First-principles data

At the PBEsol ΔSCF on r²SCAN+rVV10 geometries level, a surface Y atom (bonded to 3 O and 4 F; 1.2 Å below the surface's top heavy atom; one of 5 alike) of surface-fluorinated (111)-oriented bixbyite Y2O3 (fluorine areal density 9.3 nm⁻²) (remark: its lab check passed, but had no case like this; one of several forms of this termination; its calibration, in a metal, may not carry over; less sure for a transition metal in a compound) shows a core-level Y 3d5/2 binding energy (from the vacuum level, calibrated to one measured line) of 162.12 eV.